Simulation summary

[LAK on r2SCAN geometries] Zn₂SnO₄ (P₄₁₂₂), with 12.5% of Sn replaced by Ta (1.5 × 10^21 cm^-3), without spin-orbit coupling, periodic arrangement of neutral dopant atoms, undoped bulk r2SCAN cell dimensions (remark: not checked against measurements): rms electron–impurity matrix element times supercell volume at momentum transfer 0.81 Å⁻¹, 1.69 eV from the band edge = 41 eV Å³
[TASK on r2SCAN geometries] cubic In₂O₃ (space group Ia-3) in which Se replaces 1.04% of the O atoms (4.8×10²⁰ cm⁻³), without spin-orbit coupling, periodic arrangement of neutral dopant atoms, undoped bulk r2SCAN cell dimensions (remark: not checked against measurements): rms electron–impurity matrix element times supercell volume at momentum transfer 0.54 Å⁻¹, 0.99 eV from the band edge = 10 eV Å³
[LAK on r2SCAN geometries] bulk BP (F-43m) in which Ge substitutes for 3.12% of the B (N_Ge = 1.3×10²¹ cm⁻³), without spin-orbit coupling, periodic arrangement of neutral dopant atoms, undoped bulk r2SCAN cell dimensions (remark: not checked against measurements): rms electron–impurity matrix element times supercell volume at momentum transfer 0.69 Å⁻¹, 0.04 eV from the band edge = 11 eV Å³
[r²SCAN] H-doped anatase TiO₂ (I41/amd) with 3.12% of the O sites substituted (1.8×10²¹ cm⁻³), without spin-orbit coupling, periodic arrangement of neutral dopant atoms, undoped bulk r2SCAN cell dimensions (remark: not checked against measurements): rms electron–impurity matrix element times supercell volume at momentum transfer 0.66 Å⁻¹, 0.12 eV from the band edge = 10 eV Å³
[HSE06 on r2SCAN geometries] Si₃Ge in the P-4m2 structure with 3.12% substitution of Ge by Bi (3.8×10²⁰ cm⁻³), neutral dopants arranged periodically in an ordered alloy, fixed undoped r2SCAN cell, without spin-orbit interaction (remark: not checked against measurements): rms electron–impurity matrix element times supercell volume at momentum transfer 0.57 Å⁻¹, 0.21 eV from the band edge = 56 eV Å³
[r2SCAN on r2SCAN+rVV10 geometries] R3m γ-InSe with 2% Cl_Se (Cl concentration 3.4×10²⁰ cm⁻³), layered bulk, ordered neutral dopant array, site with 3 nearest In in its layer's upper half along z, undoped-host r2SCAN+rVV10 cell, no SOC (remark: not checked against measurements): rms electron–impurity matrix element times supercell volume at momentum transfer 0.76 Å⁻¹, 0.73 eV from the band edge = 100 eV Å³
[r²SCAN] hexagonal GaN (P63mc) with B substituting for 2.78% of the Ga atoms (1.2×10²¹ cm⁻³), without spin-orbit coupling, periodic arrangement of neutral dopant atoms, undoped bulk r2SCAN cell dimensions (remark: not checked against measurements): rms electron–impurity matrix element times supercell volume at momentum transfer 0.61 Å⁻¹, 1.21 eV from the band edge = 40 eV Å³
[LAK on r2SCAN geometries] SrTiO₃ in the cubic Pm-3m structure with 6.25% of the Ti atoms replaced by Ge (1.0×10²¹ cm⁻³), without spin-orbit coupling, periodic arrangement of neutral dopant atoms, undoped bulk r2SCAN cell dimensions (remark: not checked against measurements): rms electron–impurity matrix element times supercell volume at momentum transfer 0.80 Å⁻¹, 0.09 eV from the band edge = 70 eV Å³
[LAK on r2SCAN geometries] Mn-doped Si (Fd-3m, 7.7×10²⁰ cm⁻³, 1.56 at.% substitutional Mn), non-SOC calculation, ordered array of charge-neutral dopants, undoped r2SCAN cell parameters, dopant point group -43m (remark: not checked against measurements): rms electron–impurity matrix element times supercell volume at momentum transfer 0.58 Å⁻¹, 0.04 eV from the band edge = 23 eV Å³
[TASK on r2SCAN geometries] cubic In₂O₃ (space group Ia-3) in which F replaces 1.04% of the O atoms (4.8×10²⁰ cm⁻³), without spin-orbit coupling, periodic arrangement of neutral dopant atoms, undoped bulk r2SCAN cell dimensions (remark: not checked against measurements): rms electron–impurity matrix element times supercell volume at momentum transfer 0.54 Å⁻¹, 0.99 eV from the band edge = 49 eV Å³